First-principles data

| Compound | Symmetry | Case | Method | Result |
|---|---|---|---|---|
| Bi2OSeCl2 | P-4m2, no. 115 | - | SevenNet-l3i5 (machine-learned potential) | lowest optical phonon at the zone centre (negative if imaginary) -109.4 cm⁻¹ |
| Mo4SeTe7 | Pm | +3% biaxial strain in the (001) plane | WC | mean electron mass 0.75 electron masses |
| Al2MgSiO6 | P-3m1, no. 164 | (0001) plane strained biaxially by +3% | LDA (VWN) | mean electron mass 0.43 electron masses |
| TiNbN2 | I41/amd | - | PBEsol | volume 9.9 Å³ per atom |